Calculated properties

| Crystal | Space group | Functional | Result |
|---|---|---|---|
| AgHfTeO₆ | C2/c | DFT (r2SCAN) | shear modulus G 38.0 GPa; Young's modulus E 98.7 GPa; Poisson ratio 0.30; volumetric mass density 7.09 g/cm³; B 65.2 GPa; universal elastic anisotropy index 1.7 |
| Y₂Ru₃Si | P6₃/mmc | DFT (r2SCAN) | ε2^inter(3 eV) 15; ε2^inter(5 eV) 7.7 |
| Ca₆Pd₃Pt | P2₁/m | DFT (r2SCAN) | plasma frequency 2.40 eV; rms electron group velocity at EF 3.84 ×10⁵ m/s; ρ·λ 35.2 ×10⁻¹⁶ Ω m²; smallest intraband plasma frequency 1.98 eV; largest principal value of ωp 2.59 eV; resistivity scaling figure of merit ρλ for the best axis 29.4 ×10⁻¹⁶ Ω m² |
| CaPt₂GeSi | P4/nmm | DFT (r2SCAN) | ρλ figure of merit along the worst transport axis 73.0 ×10⁻¹⁶ Ω m² |
| Rb₂NaIrBr₆ | P3̄m1 | r2SCAN+rVV10 | bulk modulus K 12 GPa |
| CaSn₅Se₆ | C2/m | r2SCAN+rVV10 | average net Bader charge per Ca atom 1.48 e; average net Bader charge per Sn atom 0.93 e; average net Bader charge per Se atom -1.02 e |
| BiMgIrO₆ | P3̄1c | DFT (r2SCAN) | average on-site plus induced spin moment μs per Ir 2 μ_B |
| Tl₂ZnBr₄ | P2₁/m | hybrid DFT (HSE06) | computed energy gap 4.15 eV |